Calculated properties

Calculations on MoOCl4 adsorbed on bare c-TaN(100) (distorted) (in-plane cell area 1.54 nm²) with transition-state theory on rev-vdW-DF2//r2SCAN+rVV10 (remark: not checked against measurements; a bond of the adsorbed molecule is much longer than in the gas; a structure isn't fully relaxed; its electronic state is in doubt; the ideal slab's distortion is peculiar to this cell) yield an Arrhenius Ea for molecular desorption at 250 °C of 6.63 eV, a log10 of the rate coefficient for molecular desorption in s⁻¹ at 150 °C of -59.6, a log10 of the rate coefficient for molecular desorption in s⁻¹ at 250 °C of -44.5, a log10 of the rate coefficient for molecular desorption in s⁻¹ at 350 °C of -34.3 and a log10 of the rate coefficient for molecular desorption in s⁻¹ at 450 °C of -26.9.

With transition-state theory on optB88-vdW//r2SCAN+rVV10, we obtain for H2 adsorbed on a-Ta2O5 with 4.7 OH nm⁻², bearing O-Ru(C5H5)* from O-H* + RuCp2 → O-Ru(C5H5)* + CpH (in-plane cell area 1.27 nm²) (remark: not checked against measurements; a bond of the adsorbed molecule is much longer than in the gas; one patch of a glass that a learned potential made; the reference surface relaxed to a lower form; the slab has a lower form) an Arrhenius Ea for molecular desorption at 250 °C of 0.28 eV, a log10 of the rate coefficient for molecular desorption in s⁻¹ at 150 °C of 12.1 and a log10 of the rate coefficient for molecular desorption in s⁻¹ at 250 °C of 12.8.

With transition-state theory on ωB97M-V//r2SCAN+rVV10, we obtain for (cyclopentadienyl)trimethoxohafnium adsorbed on a full inhibitor layer of butanethiol (bound by BuSH + OH* → C4H9S* + H2O; 3.3 per nm²) on amorphous HfO2 with 6.7 OH per 100 Å² of surface (in-plane cell area 1.19 nm²) (remark: not checked against measurements; one patch of a glass that a learned potential made; with estimated vibrations) an Arrhenius Ea for molecular desorption at 250 °C of 0.72 eV, a log10 of the rate coefficient for molecular desorption in s⁻¹ at 150 °C of 9.7, a log10 of the rate coefficient for molecular desorption in s⁻¹ at 250 °C of 11.4 and a log10 of the rate coefficient for molecular desorption in s⁻¹ at 350 °C of 12.5.

Calculations on H2 adsorbed on Si(100)-(2×1), with one H on each dimer atom, carrying the product of Si-H* + Ru(EtCp)(dmpd) → Si-Ru(EtCp)* + Hdmpd (in-plane cell area 1.18 nm²) with transition-state theory on optB88-vdW//r2SCAN+rVV10 (remark: not checked against measurements; the reference surface relaxed to a lower form) yield an Arrhenius Ea for molecular desorption at 250 °C of 0.21 eV, a log10 of the rate coefficient for molecular desorption in s⁻¹ at 150 °C of 9.3, a log10 of the rate coefficient for molecular desorption in s⁻¹ at 250 °C of 9.8, a log10 of the rate coefficient for molecular desorption in s⁻¹ at 350 °C of 10.1 and a log10 of the rate coefficient for molecular desorption in s⁻¹ at 450 °C of 10.3.

Calculations on GaCl3 adsorbed on a full inhibitor layer of (dimethylamino)trimethylsilane (bound by SiMe3(NMe2) + H* → SiC3H9* + C2H7N; 2.8 per nm²) on amorphous SiO2 with 4.1 OH per 100 Å² of surface (in-plane cell area 1.45 nm²) with transition-state theory on optB88-vdW//r2SCAN+rVV10 (remark: not checked against measurements; one patch of a glass that a learned potential made; the slab has a lower form; with estimated vibrations) yield an Arrhenius Ea for molecular desorption at 250 °C of 0.75 eV, a log10 of the rate coefficient for molecular desorption in s⁻¹ at 150 °C of 9.1, a log10 of the rate coefficient for molecular desorption in s⁻¹ at 250 °C of 10.8 and a log10 of the rate coefficient for molecular desorption in s⁻¹ at 350 °C of 12.0.

Calculations on bis(ethylcyclopentadienyl)ruthenium adsorbed on a full inhibitor layer of aniline (bound by aniline → C6H6N* + H*; 2.7 per nm²) on bare amorphous Al2O3 (1.11 nm² cell) with transition-state theory on r2SCAN+rVV10 (remark: not checked against measurements; one patch of a glass that a learned potential made; with estimated vibrations) yield an Arrhenius Ea for molecular desorption at 250 °C of 1.20 eV, a log10 of the pre-exponential for desorption of the adsorbed molecule without reaction, in s⁻¹, at 250 °C of 18.2, a log10 of the rate coefficient for molecular desorption in s⁻¹ at 150 °C of 4.0, a log10 of the rate coefficient for molecular desorption in s⁻¹ at 250 °C of 6.7 and a log10 of the rate coefficient for molecular desorption in s⁻¹ at 350 °C of 8.5.

With transition-state theory on optB88-vdW//r2SCAN+rVV10, we obtain for HfCl4 adsorbed on a full inhibitor layer of phenol (bound by phenol → C6H5O* + ½ H2; 2.7 per nm²), less one molecule per cell, on bare W(110) (1.48 nm² cell) (remark: not checked against measurements; with estimated vibrations) an Arrhenius Ea for molecular desorption at 250 °C of 2.20 eV, a log10 of the rate coefficient for molecular desorption in s⁻¹ at 150 °C of -8.0, a log10 of the rate coefficient for molecular desorption in s⁻¹ at 250 °C of -2.9 and a log10 of the rate coefficient for molecular desorption in s⁻¹ at 350 °C of 0.5.

Calculations on (1,3-cyclohexadiene)(p-cymene)ruthenium adsorbed on wurtzite-type CoO(0001) surface with a bridging OH coverage of 5.7 nm⁻² (model of the native oxide of Co) (in-plane cell area 1.40 nm²) with transition-state theory on HSE06-D3(BJ)//r2SCAN+rVV10 (remark: not checked against measurements) yield an Arrhenius Ea for molecular desorption at 250 °C of 1.12 eV, a log10 of the rate coefficient for molecular desorption in s⁻¹ at 150 °C of 5.4, a log10 of the rate coefficient for molecular desorption in s⁻¹ at 250 °C of 7.9, a log10 of the rate coefficient for molecular desorption in s⁻¹ at 350 °C of 9.7 and a log10 of the rate coefficient for molecular desorption in s⁻¹ at 450 °C of 10.9.

Calculations on MoCl5 adsorbed on a full inhibitor layer of 2,2,6,6-tetramethyl-3,5-heptanedione (enol) (bound by Hthd → C11H19O2* + ½ H2; 1.7 per nm²), less one molecule per cell, on bare TiN(100) slab (in-plane cell area 1.78 nm²) with transition-state theory on optB88-vdW//r2SCAN+rVV10 (remark: not checked against measurements; its electronic state is in doubt; with estimated vibrations) yield an Arrhenius Ea for molecular desorption at 400 °C of 6.03 eV, a log10 of the rate coefficient for molecular desorption in s⁻¹ at 250 °C of -38.8, a log10 of the rate coefficient for molecular desorption in s⁻¹ at 400 °C of -25.9 and a log10 of the rate coefficient for molecular desorption in s⁻¹ at 550 °C of -17.7.

Calculations on RuO4 adsorbed on a full inhibitor layer of 1-hexyne (bound by BuCCH → C6H9* + ½ H2; 6.3 per nm²), less one molecule per cell, on clean (0001) facet of Ru (in-plane cell area 1.57 nm²) with transition-state theory on rev-vdW-DF2//r2SCAN+rVV10 (remark: not checked against measurements; it binds more strongly between the inhibitors; the adsorbed precursor is ionized, so this holds only at about one per cell; with estimated vibrations) yield an Arrhenius Ea for molecular desorption at 250 °C of 0.59 eV, a log10 of the rate coefficient for molecular desorption in s⁻¹ at 150 °C of 8.4, a log10 of the rate coefficient for molecular desorption in s⁻¹ at 250 °C of 9.7 and a log10 of the rate coefficient for molecular desorption in s⁻¹ at 350 °C of 10.6.

With transition-state theory on ωB97M-V//r2SCAN+rVV10, we obtain for tricarbonyl(trimethylenemethane)ruthenium adsorbed on a full inhibitor layer of aniline (bound by aniline + OH* → C6H6N* + H2O; 3.3 per nm²) on hexagonal-phase La2O3(0001) hydroxylated to 10.0 OH groups/nm² (in-plane cell area 1.20 nm²) (remark: not checked against measurements; the slab has a lower form; the surface has many forms, and lower ones may exist; with estimated vibrations) an Arrhenius Ea for molecular desorption at 250 °C of 0.66 eV, a log10 of the rate coefficient for molecular desorption in s⁻¹ at 150 °C of 9.6, a log10 of the rate coefficient for molecular desorption in s⁻¹ at 250 °C of 11.2 and a log10 of the rate coefficient for molecular desorption in s⁻¹ at 350 °C of 12.2.

With transition-state theory on optB88-vdW//r2SCAN+rVV10, we obtain for WCl5 adsorbed on clean (110) facet of Mo (in-plane cell area 1.12 nm²) (remark: not checked against measurements) an Arrhenius Ea for molecular desorption at 250 °C of 5.46 eV, a log10 of the rate coefficient for molecular desorption in s⁻¹ at 150 °C of -47.0, a log10 of the rate coefficient for molecular desorption in s⁻¹ at 250 °C of -34.6, a log10 of the rate coefficient for molecular desorption in s⁻¹ at 350 °C of -26.2 and a log10 of the rate coefficient for molecular desorption in s⁻¹ at 450 °C of -20.1.

With transition-state theory on optB88-vdW//r2SCAN+rVV10, we obtain for MoCl5 adsorbed on a full inhibitor layer of (dimethylamino)trimethylsilane (bound by SiMe3(NMe2) + H* → SiC3H9* + C2H7N; 3.3 per nm²) on Si0.5Ge0.5(100), with OH on each dimer's Si and H on its Ge, on alternate sides of the row (1.22 nm² cell) (remark: not checked against measurements; one random arrangement of the alloy; with estimated vibrations) an Arrhenius Ea for molecular desorption at 400 °C of 0.75 eV, a log10 of the rate coefficient for molecular desorption in s⁻¹ at 250 °C of 9.3, a log10 of the rate coefficient for molecular desorption in s⁻¹ at 400 °C of 10.9 and a log10 of the rate coefficient for molecular desorption in s⁻¹ at 550 °C of 11.9.

Calculations on H2O adsorbed on a full inhibitor layer of butylphosphonic acid (bound by BuPO3H2 + OH* → PC4H10O3* + H2O; 1.4 per nm²) on amorphous WO3 surface bearing 4.1 OH groups per square nanometer, a model of the native oxide on W metal (in-plane cell area 1.46 nm²) with transition-state theory on ωB97M-V//r2SCAN+rVV10 (remark: r2SCAN+rVV10 missed its lab check on layers' densities and losses; one patch of a glass that a learned potential made) yield an Arrhenius Ea for molecular desorption at 250 °C of 0.47 eV, a log10 of the rate coefficient for molecular desorption in s⁻¹ at 150 °C of 10.8, a log10 of the rate coefficient for molecular desorption in s⁻¹ at 250 °C of 11.9, a log10 of the rate coefficient for molecular desorption in s⁻¹ at 350 °C of 12.6 and a log10 of the rate coefficient for molecular desorption in s⁻¹ at 450 °C of 13.1.

Calculations on tricarbonyl(trimethylenemethane)ruthenium adsorbed on a full inhibitor layer of bis(dimethylamino)dimethylsilane (bound by SiMe2(NMe2)2 + H* → SiC4H12N* + C2H7N; 2.0 per nm²), less one molecule per cell, on amorphous MoO3 slab with a surface OH density of 4.1 per nm², modeling the native oxide on molybdenum (in-plane cell area 1.46 nm²) with transition-state theory on HSE06-D3(BJ)//r2SCAN+rVV10 (remark: not checked against measurements; one patch of a glass that a learned potential made; the reference layer relaxed to a lower form; with estimated vibrations) yield an Arrhenius Ea for molecular desorption at 250 °C of 0.86 eV, a log10 of the rate coefficient for molecular desorption in s⁻¹ at 150 °C of 7.3, a log10 of the rate coefficient for molecular desorption in s⁻¹ at 250 °C of 9.3 and a log10 of the rate coefficient for molecular desorption in s⁻¹ at 350 °C of 10.6.

With transition-state theory on r2SCAN+rVV10, we obtain for H2O adsorbed on a full inhibitor layer of isopropanol (bound by iPrOH → C3H7O* + ½ H2; 3.4 per nm²) on clean (111) facet of Cu (in-plane cell area 1.48 nm²) (remark: this method missed its lab check on layers' densities and losses) an Arrhenius Ea for molecular desorption at 250 °C of 0.30 eV, a log10 of the pre-exponential for desorption of the adsorbed molecule without reaction, in s⁻¹, at 250 °C of 14.1, a log10 of the rate coefficient for molecular desorption in s⁻¹ at 150 °C of 10.5, a log10 of the rate coefficient for molecular desorption in s⁻¹ at 250 °C of 11.2, a log10 of the rate coefficient for molecular desorption in s⁻¹ at 350 °C of 11.6 and a log10 of the rate coefficient for molecular desorption in s⁻¹ at 450 °C of 11.9.

With transition-state theory on r2SCAN+rVV10, we obtain for dichlorobis(cyclopentadienyl)hafnium adsorbed on disordered RuO2 layer on Ru(0001), with 3.8 OH per nm² (a model of ruthenium's native oxide) (1.57 nm² cell) (remark: not checked against measurements; includes a rearrangement of the surface; one patch of a glass that a learned potential made) an Arrhenius Ea for molecular desorption at 250 °C of 1.42 eV, a log10 of the pre-exponential for desorption of the adsorbed molecule without reaction, in s⁻¹, at 250 °C of 18.2, a log10 of the rate coefficient for molecular desorption in s⁻¹ at 150 °C of 1.3, a log10 of the rate coefficient for molecular desorption in s⁻¹ at 250 °C of 4.5, a log10 of the rate coefficient for molecular desorption in s⁻¹ at 350 °C of 6.7 and a log10 of the rate coefficient for molecular desorption in s⁻¹ at 450 °C of 8.3.

Calculations on bis(N,N'-diisopropylacetamidinato)cobalt adsorbed on amorphous Si3N4, surface groups: 4.3 NH2/nm² + 4.3 NH/nm² (in-plane cell area 2.33 nm²) with transition-state theory on r2SCAN+rVV10 (remark: not checked against measurements; one patch of a glass that a learned potential made; the slab has a lower form) yield an Arrhenius Ea for molecular desorption at 250 °C of 1.15 eV, a log10 of the pre-exponential for desorption of the adsorbed molecule without reaction, in s⁻¹, at 250 °C of 19.3, a log10 of the rate coefficient for molecular desorption in s⁻¹ at 150 °C of 5.7, a log10 of the rate coefficient for molecular desorption in s⁻¹ at 250 °C of 8.3, a log10 of the rate coefficient for molecular desorption in s⁻¹ at 350 °C of 10.1 and a log10 of the rate coefficient for molecular desorption in s⁻¹ at 450 °C of 11.3.